DFT results

With r²SCAN, we obtain for Sr3Pd2Au2Si4 (#71) a ΔEf of -0.75 eV per atom. With r²SCAN, we obtain for La4Cu2N (#12) a ħω_p of 2.61 eV, a Fermi velocity vF (rms) of 3.19 ×10⁵ m/s, a λ × ρ0 of 24.7 ×10⁻¹⁶ Ω m², a smallest principal plasma frequency of 2.46 eV, an ωp,max of 2.85 eV and a ρλ product along the best axis of 20.4 ×10⁻¹⁶ Ω m². Calculations on ordered BaSe0.25S0.75 (#10) with r2SCAN+rVV10 yield a stiffness matrix element C11 of 64.7 GPa, a stiffness matrix element C12 of 32.8 GPa, a stiffness matrix element C13 of 24.1 GPa, a stiffness matrix element C22 of 65.0 GPa, a stiffness matrix element C23 of 24.1 GPa and a stiffness matrix element C33 of 101 GPa. Calculations on YRh2Bi (P4/mmm) with r²SCAN yield a V/N of 19.3 A^3/atom. With r²SCAN, we obtain for V2Ru5P (#55) a ρλ product along the least favorable axis of 30.7 ×10⁻¹⁶ Ω m². With r²SCAN, we obtain for Pd2ZrTe4 (#63) an electronic density of states N(EF) with SO coupling of 0.29 per eV per atom. Calculations on Sc2Hf6Zr (#12) with r²SCAN yield a mean Bader charge on scandium atoms of 1.11 e, a mean Bader charge on hafnium atoms of -0.37 e and a mean Bader charge on zirconium atoms of -0.01 e. With r²SCAN, we obtain for Ca2Cu15Ag2 (#166) a ρλ product along the least favorable axis of 13.9 ×10⁻¹⁶ Ω m². With r²SCAN, we obtain for HfMn6Co6 (#71) a mean Bader charge on hafnium atoms of 1.43 e, a mean Bader charge on manganese atoms of 0.24 e and a mean Bader charge on cobalt atoms of -0.48 e. Calculations on ordered Nb2In0.5Ga0.5B (#187) with r²SCAN yield a V/N of 15.8 A^3/atom. Calculations on K(H3PO4)(H2PO4) (P21/c) with r²SCAN yield a computed Eg (direct) of 6.45 eV. With r²SCAN, we obtain for Ca3LaAl8 (P3m1) a g(EF) of 0.48 per eV per atom. Calculations on Sr2Pd4Ga3 (#64) with r²SCAN yield a mean Bader charge on strontium atoms of 1.34 e, a mean Bader charge on palladium atoms of -0.79 e and a mean Bader charge on gallium atoms of 0.16 e. With r²SCAN, we obtain for NbV8W3 (#156) a CIELAB lightness L* of 82, a CIE 1976 a* coordinate of 0.00, a b* (CIELAB color) of -2 and a CIELAB chroma C* of 2. Calculations on Mg14ZrMn (#38) with r²SCAN yield a Mn NQCC (absolute value) of 39.7 MHz and a Mn NQR frequency ν_NQR (highest line) of 11.8 MHz. With r²SCAN, we obtain for SrLaAg2Ge2 (#164) an unscreened plasma energy of the conduction electrons of 2.97 eV, a lowest bare plasma energy over all polarisations of 1.31 eV, a lowest bulk plasmon energy of 11.91 eV, a solar absorptance at zero transmittance of 49 %, a visible light transmittance of a 10 nm film of 37 % and a width of the hyperbolic frequency range of 0.00 eV. With r²SCAN, we obtain for Sc9Mg5Ni4 (#123) an Im ε_inter at ħω = 0.5 eV of 114, an Im ε_inter at ħω = 0.75 eV of 47, an Im ε_inter at ħω = 1 eV of 35, an Im ε_inter at ħω = 1.25 eV of 26, an Im ε_inter at ħω = 1.5 eV of 18 and an Im ε_inter at ħω = 2 eV of 14. Calculations on Ca2AuZn6 (#164) with r²SCAN yield a computed band gap of 0.00 eV. With r²SCAN, we obtain for LiNbFeGe (#216) a number of 4p electrons per germanium atom in filled states of 3.3 and a VBM-referenced center of mass of the occupied Ge 4p partial DOS of -3.54 eV. Calculations on Sb5Se8 (F-43m) with r2SCAN+rVV10 yield a stiffness matrix element C11 of 37.3 GPa, a stiffness matrix element C12 of 29.5 GPa and a stiffness matrix element C44 of 4.2 GPa. Calculations on La3CTe (#11) with r2SCAN+rVV10 yield a computed band gap of 0.00 eV. Calculations on Ba4Au3Ge5 (#187) with r²SCAN yield a number of 5p electrons per barium atom in filled states of 6.0, a normalized first moment of the occupied Ba 5p projected density of states about EF of -13.58 eV, a number of 5d electrons per gold atom in filled states of 9.7, a normalized first moment of the occupied Au 5d projected density of states about EF of -4.66 eV, a number of 4s electrons per germanium atom in filled states of 1.6 and a normalized first moment of the occupied Ge 4s projected density of states about EF of -8.11 eV. Calculations on Cs5FeO4 (#14) with HSE06 yield a computed band gap of 2.69 eV. With r2SCAN+U, we obtain for SrCr2O4 (#11) a shortest Cr–O distance of 1.98 angstrom and a shortest Sr–O distance of 2.48 angstrom.